Computed values

Within GGA-PBEsol, the band of the O-H stretch of hydrogen-bonded OH bonded to Si (the higher in wavenumber of 2 such; one mode per cell) at the reacting site before the step Ta-O-H* + HfCl4 → Ta-O-HfCl3* + HCl (earlier: TaCl5 binds at O-H and loses Cl as HCl, then H2O replaces the grafted group's Cl with OH, releasing HCl (four times)) on (101)-oriented alpha-cristobalite SiO$_{2}$ with 4.9 Q3 Si-OH surface sites per nm² (cell area 1.6 nm²) (remark: not checked against measurements) is found to have an infrared intensity (per cell, field normal to the surface) of 14 km/mol.